Computed values

| Formula | Symmetry | Method | Energy offset between the first and second valence bands [eV] |
|---|---|---|---|
| TiP2S6 | Fdd2 | r²SCAN+rVV10 | 0.16 |